Simulation summary

According to HSE06-D3(BJ)//r2SCAN+rVV10, the reaction Ga-N-H* + BCl3 → Ga-N-BCl2* + HCl (next cycle's ligand exchange; following N-H* + GaMe3 → N-GaMe2* + CH4 and then N-GaMe2* + NH3 → N-GaMe(NH2)* + CH4 and then N-GaMe(NH2)* + NH3 → N-Ga(NH2)2* + CH4; the grafted Ga is bonded to one N and one NH2 of the surface) on β-Si3N4(0001) terminated with 6.0 NH2 and 6.0 NH groups per nm² (1.50 nm² cell) (remark: r2SCAN+rVV10 missed its lab check on barriers) has an E(TS) − E(adsorbed reactants) of 0.97 eV, a barrier height measured from the separated reactants of -1.36 eV, a ΔE‡_rev (adsorbed products → TS) of 0.04 eV and an overall activation energy (maximum energy increase from any state to any later state, including desorption) of 1.58 eV.